Computed values

* AgAu3C4N4S4 in P1, no. 1: HSE06 hybrid DFT formation energy from the elements 0.2 eV per atom
* Ca-Y-Pd-Al compound CaYPd4Al2 in P-6m2, no. 187: DFT (PBEsol) formation energy from the elements -0.9 eV per atom
* ScHf2NiCu2Al3 in Amm2, no. 38: SOGGA (remark: doubtful: it includes the strain energy of another functional's geometry) formation energy from the elements -0.5 eV per atom
* Pd-Cu-Al compound Pd4CuAl3 in P4/mmm, no. 123: r2SCAN meta-GGA formation energy from the elements -0.8 eV per atom